{"compound": "FeCo2Si3", "space_group": "P212121", "system": "(010) surface", "method": "r2SCAN", "surface energy [J m⁻²]": 2.03}
{"compound": "Bi2Ti2O7", "space_group": "Ima2", "system": "(121) surface", "method": "r2SCAN", "surface energy [J m⁻²]": 0.74}